r2SCAN ΔSCF predicts that a substitutional S dopant (S_Ge) in Ge (germanium) (at the measured lattice, charge 0, atom: Ge with 1 S at 2.38 Å and 3 Ge at 2.45 to 2.47 Å, 2.4 Å from the defect) (remark: such values missed their lab check; one k-point can split like atoms by about 0.3 eV; less sure, as charge may have moved towards the hole; r2SCAN's shift here is over 25% off that measured for like bonds) has a Ge 2p core-electron binding energy shift (ΔCEBE) relative to the pristine lattice of 0.52 eV and a final-state term of the Ge 2p CLS (referenced to the defect-free bulk) of 0.00 eV.